Simulation summary

Task: estimate the r2SCAN result for B2 CoGa [Pm-3m].
Answer: formation energy E_f of the most favorable swap defect between two different elements 2.24 eV

Q: What does r2SCAN give for TiMn6Ge6 [P6/mmm] (elements: metals)?
A: The formation energy E_f of the most favorable swap defect between two different elements is 0.93 eV.

Task: estimate the r2SCAN result for HfMn2Pt3Sb3 [Imm2] (elements: metals).
Answer: formation energy E_f of the most favorable swap defect between two different elements 0.07 eV

Q: What does r²SCAN+rVV10 give for Sr2SnTe4 [Ama2] (elements: metals)?
A: The formation energy E_f of the most favorable swap defect between two different elements is 1.87 eV.

Q: What does r2SCAN give for TiCoGe [F-43m] (elements: metals)?
A: The formation energy E_f of the most favorable swap defect between two different elements is 0.76 eV.

Task: estimate the r2SCAN result for NaAc3CdO6 [R-3c].
Answer: formation energy E_f of the most favorable swap defect between two different elements -0.09 eV

Q: What does r2SCAN give for Hf2N2Po [Immm] (elements: metals)?
A: The formation energy E_f of the most favorable swap defect between two different elements is 8.94 eV.

Task: estimate the r2SCAN result for titanium aluminium carbide 312 (Ti3AlC2) [P63/mmc].
Answer: formation energy E_f of the most favorable swap defect between two different elements 3.17 eV